1. Hg₂LiNaTe₂ (P-3m1, #164): PET-OMat-S (machine-learned potential) formation energy -0.36 eV per atom
2. Ga₂O₆SrZr (R32, #155): MACE-MPA-0 (machine-learned potential) formation energy -2.50 eV per atom